Crystal, Symmetry, Method, Result
B12 Bi1 Pb1 Sc7, P3m1, r2SCAN+rVV10, elongation of the equilibrium shape 1; flatness of the equilibrium shape 9.86; share of the equilibrium shape on its main form of face 84 %; mean surface energy of the equilibrium shape 0.60 J/m²
Bi1 C3 Ti4, C2/m, r²SCAN, elongation of the equilibrium shape 1.1; flatness of the equilibrium shape 23.84; share of the equilibrium shape on its main form of face 93 %; sphericity of the equilibrium shape 0.26